First-principles data

[r²SCAN+rVV10] CsOsH₂Br₈ in P-1: average on-site plus induced spin moment μ_s per Os = 3 μ_B
[r2SCAN] delta-gadolinium pyrosilicate in Pnma: average on-site plus induced spin moment μ_s per Gd = 7 μ_B
[r2SCAN] Ag₂IrF₆ in P4₂/mnm: average on-site plus induced spin moment μ_s per Ir = 1 μ_B
[r²SCAN+U+rVV10] RbK₂CrCl₆ in P2₁/c: average on-site plus induced spin moment μ_s per Cr = 3 μ_B